First-principles data

1. a-InGaZnO$_{4}$ (low density, 4.75 g/cc), Ga atom (bonded to 4 O; 3.18 Å from the defect) at an O vacancy holding two H (charge +2; as one H on metal and a hydroxyl; the missing O was bonded to 2 In, 1 Ga and 1 Zn; nearest metals Ga at 1.9 Å, In at 2.2 Å, In at 2.6 Å, Zn at 2.6 Å and Zn at 3.5 Å): LAK on r2SCAN geometries (remark: such values missed their lab check; a learned potential made the glass) gallium-71 quadrupolar coupling C_Q -16.1 MHz